At the SevenNet-l3i5 (machine-learned potential) level, Ba2Fe2O9PbSr (P-3m1, No. 164) (remark: doubtful: the cell and its end members may not have kept one structure) shows an E_mix (ref. Ba3Fe2PbO9 and Sr3Fe2PbO9, both P-3m1) of -2.567 meV per atom.